- LuBiO₃ (R3c, #161): r2SCAN meta-GGA net moment 0.0 μB per atom
- Ba₄AgAsTe₂ (I4/mmm, #139): r2SCAN meta-GGA net moment 0.0 μB per atom
- Fe₂UO₆ (P3̄1m, #162): r2SCAN meta-GGA net moment 0.0 μB per atom
- Ca₇Zr₃Sb₂O₁₈ (P2₁/c, #14): r2SCAN meta-GGA net moment 0.0 μB per atom
- TlAg₂AuS₂ (P3̄1m, #162): HSE06 hybrid DFT net moment 0.0 μB per atom
- NbMo₄Si₃ (C2/m, #12): DFT (PBE) net moment 0.0 μB per atom
- Sn2SiS4 (P21/c): r²SCAN+rVV10 net moment 0.0 μB per atom
- Sc2OsC2 (Immm): r2SCAN meta-GGA net moment 0.0 μB per atom
- NaMg₂Cd₂P₃ (R3̄m, #166): DFT (PBEsol) net moment 0.0 μB per atom
- Mo₃Se₂I₂ (P1, #1): r2SCAN meta-GGA net moment 0.0 μB per atom
- Li2MnSnO4 (I-4m2): r²SCAN+U net moment 0.0 μB per atom
- Hf₂Zr₃CSb₃ (P6₃/mcm, #193): r2SCAN meta-GGA net moment 0.0 μB per atom